First-principles data

formula, space group, case, theory, remark, result
PdPtAuZn, "I4/mmm, #139", -, AM05, -, density of states within about 0.2 eV of the Fermi level 0.367 states/eV per atom
TaMo6Cr, Cmmm, -, vdW-DF2, -, density of states within about 0.2 eV of the Fermi level 0.673 states/eV per atom
Nb₂Ge, "I4/mcm, #140", -, r2SCAN+SOC, -, density of states within about 0.2 eV of the Fermi level 0.635 states/eV per atom
CeCoSb₂, "P4/nmm, #129", -, MS1, -, density of states within about 0.2 eV of the Fermi level 1.050 states/eV per atom; spin polarisation near the Fermi level 27.29 %; largest spin moment on one atom 1.238 μB
Ge₃Te₄, "R3̄m, #166", under 4 GPa pressure, rSCAN, -, density of states within about 0.2 eV of the Fermi level 0.467 states/eV per atom
Ca₃PdGa₃Ge₂, "P6̄2m, #189", +3% isotropic strain within the (0001) plane, DFT (LDA), -, density of states within about 0.2 eV of the Fermi level 0.321 states/eV per atom
In₂BiSb, "P2₁/m, #11", +0.75% isotropic strain within the (100) plane, DFT-PBEsol, doubtful, density of states within about 0.2 eV of the Fermi level 0.340 states/eV per atom; energy relative to the unstrained cell 0.528 meV/atom
TiMoSe₄, "Cm, #8", -, rVV10, -, density of states within about 0.2 eV of the Fermi level 0.663 states/eV per atom